DFT results

Compound; Symmetry; Functional; Result
NiAl₂; No. 139; r2SCAN meta-GGA; "calculated density 4.19 g cm⁻³; ΔE vs. competing phases 60 meV per atom; cohesive energy per atom 4.42 eV atom⁻¹; N(E_F) 0.37 per eV per atom"
TiV₂O₄; No. 65; r²SCAN+rVV10; "largest local moment 1.91 μ_B; μ_0M 0.00 T; energy gain of the FM state over the most stable alternative spin configuration -292 meV per magnetic atom"